crystal  symmetry  method  Mn 3d partial density of states at the Fermi level per eV per Mn atom  Pt 5d partial density of states at the Fermi level per eV per Pt atom  Zn 3d partial density of states at the Fermi level per eV per Zn atom
MnPt9Zn2  P4/mmm  DFT (r2SCAN)  0.27  0.82  0.013